Calculated properties

Crystal, Case, Functional, Remark, Total in-plane IR intensity per cell (both components added) [km/mol]
α-cristobalite SiO₂(101) surface with 4.9 single silanol groups per nm², "band of the O-H stretch of hydrogen-bonded OH bonded to Si (the higher in wavenumber of 2 such; one mode per cell) at the reacting site after the step O-H* + SiMe3(NEt2) → O-SiMe2(NEt2)* + CH4, simulation cell of 1.6 nm²", GGA-PBEsol, "not checked against measurements; the product may have lower forms; rough, from few k-points", 1000